Computed values

Calculations on the etch step (*O)2Si(OH)2 + H2O(g) + H2O(g) → (*O)Si(OH)3 + *OH + H2O(g) (H2O breaking the Si-O back bond, with a second H2O as the proton's relay; once the site has reacted with 1 H2O) on a-Si₂N₂O slab carrying 1.7 NH₂, 3.4 OH and 3.4 NH per nm² of surface (at the Si that starts bonded to O at 1.61, O at 1.62, O at 1.64 and O at 1.65 Å, whose 1.65 Å bond breaks, 1.18 nm² cell) with transition-state theory on RPBE//r²SCAN+rVV10 (remark: r2SCAN+rVV10 missed its lab check on barriers; a higher saddle may lie on the way; its edge-sharing tetrahedra may be unusually reactive; one patch of a glass that a learned potential made; one site of one small amorphous model; the reference surface relaxed to a lower form; the surface is metastable, as it has a lower form) yield a log₁₀ of the surface reaction rate constant k (s⁻¹) from the adsorbed state at 25 °C of -16.7, a log₁₀ of the surface reaction rate constant k (s⁻¹) from the adsorbed state at 250 °C of -4.2 and a log₁₀ of the surface reaction rate constant k (s⁻¹) from the adsorbed state at 600 °C of 2.5.

Calculations on Au_Si-Hᵢ in c-silicon (in its lowest form at each charge) with HSE06 (remark: the spin is unsure) yield a (0/-1) charge transition level above the VBM at -1.5% hydrostatic volume change of 0.621 eV, a (0/-1) charge transition level above the VBM at +1.5% hydrostatic volume change of 0.651 eV, a (0/-1) transition level above the valence band maximum under -2% biaxial (001) in-plane strain, for the lowest-energy orientation of 0.515 eV, a (0/-1) transition level above the valence band maximum under +2% biaxial (001) in-plane strain, for the lowest-energy orientation of 0.539 eV, a defect level E(0/-1) − E_v in the most stable orientation, uniaxially stressed along [110] to -1% strain of 0.538 eV and a defect level E(0/-1) − E_v in the most stable orientation, uniaxially stressed along [110] to +1% strain of 0.608 eV.